monoclinic HfO2 [P2_1/c], pair made of a Lu substitutional on Hf and a Cu interstitial (Lu_Hf–Cu_i), charge -1, spin 1/2, about C1 symmetry, nucleus: Hf with 7 O at 2.08 to 2.30 Å and 1 Cu at 2.59 Å, 2.59 Å from the atom with the most spin
functional: HSE
remark: this charge is never the stable one
Voronoi spin population of the atom: 0.167 electrons
s-orbital spin population in the atom's PAW sphere: 0.002 electrons
net p-electron spin within the atom's projector augmented-wave sphere: 0.005 electrons
d-orbital spin population in the atom's PAW sphere: 0.147 electrons

ordered Hf0.5Zr0.5O2 [Pc], pair made of a F substitutional on O and a Ti substitutional on Hf (F_O–Ti_Hf), polar orthorhombic phase, Hf and Zr in alternate (001) planes, charge -1, spin 1, on the O site with 2 Hf and 1 Zr at a mean 2.11 Å, about C1 symmetry, nucleus: F with 1 Ti at 2.19 Å, 1 Hf at 2.23 Å, 1 Zr at 2.24 Å and 1 O at 2.47 Å, part of the defect, 2.19 Å from the atom with the most spin
functional: HSE
Voronoi spin population of the atom: 0.034 electrons
net p-electron spin within the atom's projector augmented-wave sphere: 0.002 electrons

3C-SiC [F-43m], Ni on Si's site, 3C polytype, charge +1, spin 1/2, about C3v symmetry, nucleus: Ni with 4 C at 1.92 to 1.93 Å, part of the defect and with the most spin
functional: HSE
Voronoi spin population of the atom: 0.754 electrons
s-orbital spin population in the atom's PAW sphere: 0.003 electrons
net p-electron spin within the atom's projector augmented-wave sphere: 0.034 electrons
d-orbital spin population in the atom's PAW sphere: 0.660 electrons

diamond cubic Si, pair made of a substitutional Au atom and a Cr interstitial (Au_Si–Cr_i), charge 0, spin 3/2, about C3v symmetry, nucleus: Si with 3 Si at 2.35 to 2.36 Å, 1 Au at 2.50 Å and 1 Cr at 2.69 Å, 2.69 Å from the atom with the most spin, mean of 3 alike
functional: HSE
remark: may be spin-contaminated; sensitive to the k-mesh
Voronoi spin population of the atom: -0.156 electrons
s-orbital spin population in the atom's PAW sphere: -0.017 electrons
net p-electron spin within the atom's projector augmented-wave sphere: -0.068 electrons
d-orbital spin population in the atom's PAW sphere: 0.002 electrons